Calculated properties

At the LDA (VWN) level, CuIn2Sn2 (C2/c) (-4.5% uniaxial strain along [010]) shows a density of states within about 0.2 eV of the Fermi level of 0.404 states/eV per atom.

According to rev-vdW-DF2, SnMoS4 (P3m1) (at 8 GPa) has a lattice constant a of 3.382 Å, a lattice constant c of 10.82 Å, a density of 5.314 g/cm³, a mean distance to the nearest neighbour of 2.466 Å, a shortest distance from Sn to its first shell of neighbours of 2.498 Å and a longest distance from Sn to its first shell of neighbours of 2.505 Å.

According to PBE+D3, Na₂Ga₂Se₃Te (P3m1, trigonal) (in the In₂Ga₂Se₃Te lattice) has a density of states within about 0.2 eV of the Fermi level of 0.840 states/eV per atom.

At the rev-vdW-DF2 level, WMoSTe₃ (P3m1, trigonal) (-1% [112̄0] uniaxial strain) shows a mean transverse strain of 0.189 %.